Calculated properties

| Compound | Case | Method | Remark | Result |
|---|---|---|---|---|
| hydroxylated α-phase Al2O3(0001) at 15.3 bridging OH per nm² | reaction O-H* + TaF5 → O-TaF4* + HF (first ligand exchange), simulation cell of area 1.37 nm² | r²SCAN+rVV10 | - | E_HOMO − E_vac of the slab before the reaction step -5.57 eV; energy of the slab's lowest unoccupied state relative to the vacuum level before reaction -0.59 eV; change in outward dipole moment per cell from the initial surface to the transition state -1.21 e Å |
| hydroxylated α-cristobalite SiO2(101) (single silanols, 4.9 OH/nm²) | reaction O-GaMe2* + tBuOH → O-GaMe(OtBu)* + CH4 (co-reactant's ligand exchange; following O-H* + GaMe3 → O-GaMe2* + CH4; the grafted Ga is bonded to one O and one OH of the surface), simulation cell of area 1.63 nm² | r²SCAN+rVV10 | - | highest occupied orbital energy E_HOMO of the reacted slab (vacuum level at zero, any gaseous product desorbed) -7.15 eV; slab LUMO energy relative to vacuum after the reaction step (any gaseous product removed) -1.18 eV; μ_after − μ_before for the surface in this step (per cell, outward component, without any gaseous product) 0.77 e Å |
| β-Si3N4(0001) with 6.0 F and 6.0 NH per nm² | etch step (*N)SiF3 + HCl(g) → *NH + SiClF3(g) (HCl breaking the last Si-N back bond; once the site has reacted with 2 HF), 1.50 nm² cell | r²SCAN+rVV10 | one edge is a state of the slab's back | E_HOMO − E_vac of the slab before reaction -6.38 eV; slab LUMO energy vs. vacuum before the reaction step -1.76 eV; top of the slab's occupied states relative to vacuum at the end of the step, with any evolved gas removed -6.07 eV; lowest unoccupied energy level of the slab relative to vacuum after the reaction step and removal of any gaseous product -1.47 eV |
| clean monoclinic HfO2 (-111) surface | reaction Si2H6 → SiH3* + SiH3* (dissociative adsorption), simulation cell of area 1.31 nm² | r²SCAN+rVV10 | - | E_HOMO − E_vac of the slab before the reaction step -6.86 eV; energy of the slab's lowest unoccupied state relative to the vacuum level before reaction -2.34 eV; change in the cell's outward dipole with the products adsorbed, from the surface before the step -0.11 e Å |
| AlN(10-10) with coadsorbed NH2 (one on each surface Al) and H (one on each surface N) | etch step *Al + *NH + HF(g) + NH3(g) → *Al-F + *NH-H + NH3(g) (HF splitting its H-F bond over Al and NH, with NH3 as the proton's relay), in-plane cell area of 0.93 nm² | r²SCAN+rVV10 | - | E_HOMO − E_vac of the slab before reaction -5.28 eV; slab LUMO energy vs. vacuum before the reaction step -1.13 eV |
| In2O3(111) (bixbyite, Ia-3, clean surface) | etch step *OH + *OH → *O + H2O(g) (H2O forming from OH and a neighbouring OH; once the site has reacted with 2 HBr), in-plane cell area of 1.78 nm² | r²SCAN+rVV10 | the initial surface may have a lower form | E_HOMO − E_vac of the slab before reaction -6.45 eV; slab LUMO energy vs. vacuum before the reaction step -5.03 eV |
| Ge(100)-(2×1), with one F on each dimer atom | etch step (*Ge)2GeF2 + HCl(g) → (*Ge)GeClF2 + *GeH (HCl breaking the Ge-Ge back bond; once the site has reacted with 1 F2), 1.28 nm² cell | r²SCAN+rVV10 | its k-points omit Γ, so the gap may be too wide | E_HOMO − E_vac of the slab before reaction -7.32 eV; slab LUMO energy vs. vacuum before the reaction step -5.97 eV |
| Si(100)-(2×1), with one F on each dimer atom | etch step (*Si)2SnF2 → the surface without it + SnF2(g) (SnF2 leaving; once the site has reacted with 1 F2; Sn in place of the reacting Si atom), 1.18 nm² cell | r²SCAN+rVV10 | its k-points omit Γ, so the gap may be too wide | E_HOMO − E_vac of the slab before reaction -6.92 eV; slab LUMO energy vs. vacuum before the reaction step -5.52 eV; top of the slab's occupied states relative to vacuum at the end of the step, with any evolved gas removed -6.70 eV; lowest unoccupied energy level of the slab relative to vacuum after the reaction step and removal of any gaseous product -5.78 eV |
| H/4H-SiC(0001) at a coverage of one H on every surface Si site | etch step (*C)3Si• + XeF2(g) → (*C)3SiF + XeF(g) (the dangling bond taking F from XeF2), in-plane cell area of 0.98 nm² | r²SCAN+rVV10 | on the hexagonally stacked one of this polytype's two terraces | E_HOMO − E_vac of the slab before reaction -5.37 eV; slab LUMO energy vs. vacuum before the reaction step -3.63 eV; top of the slab's occupied states relative to vacuum at the end of the step, with any evolved gas removed -6.31 eV; lowest unoccupied energy level of the slab relative to vacuum after the reaction step and removal of any gaseous product -3.49 eV |
| (100) surface of Si0.5Ge0.5 in the 2×1 reconstruction with one F at each end of every dimer | etch step (*Si)GeF3 + HF(g) → *SiH + GeF4(g) (HF breaking the last Ge-Si back bond; once the site has reacted with 2 F2), at the Ge that starts bonded to F at 1.70, F at 1.76, F at 1.76, F at 2.27 and Si at 2.37 Å, whose 2.37 Å bond breaks, 1.22 nm² cell | r²SCAN+rVV10 | its k-points omit Γ, so the gap may be too wide; may include the relief of strain in an etched pit; one random arrangement of the alloy; other bonds change too | top of the slab's occupied states relative to vacuum at the end of the step, with any evolved gas removed -7.01 eV; lowest unoccupied energy level of the slab relative to vacuum after the reaction step and removal of any gaseous product -5.35 eV |